DFT results

HSE06-D3(BJ)//r2SCAN+rVV10 run on clean Si(001)-2×1, strained by +1.5% in its plane, reaction GeH4(g) → GeH3* + H* (dissociative adsorption) at the two atoms of one dimer (bare Si and bare Si), 2.44 nm² cell (remark: not checked against measurements) finished: binding energy before reaction (negative if bound) = -0.59 eV, overall reaction energy, from the separated reactants to the product = -2.44 eV
ωB97M(2)//PBE0-D3(BJ) run on gas-phase reaction ZnH(NHtBu) → ZnH(NH2) + Me2C=CH2 (remark: not checked against measurements) finished: ΔH_rxn at 298 K = 66.6 kJ mol⁻¹
r2SCAN+rVV10 run on clean NiAl(110), surface Al atom (bonded to 6 Ni and 4 Al, and to In of the adsorbate; 0.1 Å below the adsorbate-free surface's top heavy atom; one of 2 alike) beside reacted InMe3 (split into C2H6In (on Al and Ni) and CH3 (on Al and Ni)), θ = 1.08 nm⁻² (remark: other products may be lower) finished: shortest Al–Ni bond = 2.45 Å, largest bond length d(Al–Ni) = 2.52 Å, smallest bond length d(Al–Al) = 2.82 Å, d_max(Al–Al) = 2.91 Å, bond length between surface Al and adsorbate In = 3.03 Å
PBE0-D3(BJ)//ωB97X-D3(BJ) run on gas-phase dissociation Ru(MeCp)2 → Ru(MeCp) + MeCp (remark: not checked against measurements) finished: BDE at 0 K = 5.83 eV
ωB97X-D3(BJ) run on gas-phase addition of SiH4 to MoO2I2 to form Mo(SiH3O)(OH)I2 finished: ΔS of reaction at 1 bar and 298 K = -111.6 J/(mol K), zero-point energy difference (products minus reactants) = 12.9 kJ mol⁻¹
r2SCAN ΔSCF on r2SCAN+rVV10 geometries run on pristine (001) facet of m-HfO2, surface O atom (bonded to 3 Hf; 2.5 Å below the adsorbate-free surface's top heavy atom) beside reacted H2O (split into OH (on Hf) and H (on O)), θ = 0.95 nm⁻² (remark: its lab check passed, but had no case like this; the surface is metastable, as it has a lower form; other products may be lower) finished: BE(O 1s) relative to E_vac of the surface prior to adsorption (single-line experimental calibration) = 535.74 eV, O 1s binding energy shift relative to the substrate peak = -0.30 eV, initial-state contribution to the O 1s core-level shift relative to the substrate peak = -0.24 eV, final-state (screening) contribution to the O 1s binding energy shift from the substrate line = -0.06 eV
r2SCAN run on amorphous In-Ga-Zn oxide (In:Ga:Zn = 3:2:1), O atom (bonded to 1 In and 2 Ga; 3.09 Å from the defect) at an O vacancy holding two H (charge 0; as two H on metals; the missing O was bonded to 2 In, 1 Ga and 1 Zn; nearest metals Zn at 1.9 Å, Ga at 2.1 Å, In at 2.5 Å, In at 3.1 Å and In at 3.6 Å) (remark: not checked against measurements; a learned potential made the glass; with the core hole its sign may differ) finished: initial-state ΔBE(O 1s) vs. the O mean in the defect-free film = 0.07 eV, O 1s binding energy shift without final-state effects, relative to the same atom in the absence of the defect = 0.00 eV
r2SCAN+rVV10 with HSE06 band edges run on 2H-molybdenum(IV) sulfide, substitutional Rh impurity at the Mo site (RhMo), best-case growth conditions for incorporation, μ_Rh = -1.17 eV and μ_Mo = -2.38 eV with the elemental standard states as zero (remark: not checked against measurements) finished: E_f(q = +1, E_F = E_VBM) = 2.49 eV, E_f(q = 0, E_F = E_VBM) = 2.86 eV, E_f(q = -1, E_F = E_VBM) = 3.65 eV, E_form (E_F at midgap) = 2.86 eV
r2SCAN-D4//ωB97X-D3(BJ) run on electron-induced dipolar dissociation of gaseous NbF2Cl2 into F⁻ and NbFCl2⁺ (remark: not checked against measurements) finished: reaction threshold energy from thermochemistry at 0 K = 10.44 eV
r2SCAN run on Cu self-diffusion along the Σ13 (510)[001] symmetric tilt grain boundary in fcc Cu (remark: this method missed its lab check) finished: activation energy for Cu vacancy migration along [001] = 0.32 eV, activation energy for Cu vacancy migration along [1-50] = 1.20 eV, activation energy for Cu self-interstitial migration along [001] = 0.20 eV
r2SCAN run on h-BN-like GaN with 16.7% Gd substitution on the cation sublattice, layers constrained to be planar, epitaxial constraint: wurtzite-phase (0001), biaxial strain +3%, single quasirandom configuration, Ga40Gd8N48 (remark: the same calculation in HSE06 missed its lab check; 4f levels left out) finished: calculated E_gap (counting any defect levels) = 1.59 eV
HSE06 ΔSCF on r2SCAN+rVV10 geometries run on hydroxylated monoclinic ZrO2(-111) surface (4.5 bridging OH/nm²), N atom (in C6H18HfN3; bonded to 2 C and Hf) of the adsorbed product of the step O-H* + Hf(NMe2)4 → O-Hf(NMe2)3* + HNMe2, θ = 0.75 nm⁻² (remark: its lab check passed, but had no case like this; the product may have lower forms) finished: BE(N 1s) relative to E_vac of the surface prior to adsorption (single-line experimental calibration) = 402.27 eV
r2SCAN+rVV10//rev-vdW-DF2 run on reaction tmm* → CH2C(CH)CH2* + H* on Ru/Si-terminated CsCl-type RuSi(110), tmm: trimethylenemethane (remark: not checked against measurements) finished: reaction energy E_rxn, non-interacting separate adsorbates = 0.56 eV
RPBE on r2SCAN+rVV10 geometries run on Y/1T-SnS2 monolayer with one upper-face S monovacancy (one Y atom, no substrate) (remark: not checked against measurements; a trap on the path costs more to leave; from below, a trap on the path costs more to leave) finished: E_a for penetration of the sheet from above, from the landing site = 0.27 eV, energy barrier for penetration through the sheet from below, measured from the landing site = 0.84 eV
r2SCAN+rVV10+SOC run on an adatom of Cu on free-standing monolayer 2H-MoTe2 (remark: the same atoms are lower as another defect; such values missed their lab check) finished: E(+1/0) - E_VBM = 0.59 eV, E_CBM - E(+1/0) = 0.45 eV, (+1/0) transition level referenced to vacuum = -4.36 eV, E(0/−1) - E_VBM = 1.23 eV, E_CBM - E(0/−1) = -0.19 eV, (0/-1) transition level referenced to vacuum = -3.71 eV
rev-vdW-DF2//r2SCAN+rVV10 run on Mo(110) with 3.6 Cl per nm² on its terrace, etch step *MoCl3 + *Cl → MoCl4(g) (the Mo is an adatom, and takes Cl from the terrace), 1.12 nm² cell (remark: not checked against measurements; the open-shell product is less sure) finished: overall barrier height with desorption, max(E_j − E_i) for state j after state i = 5.60 eV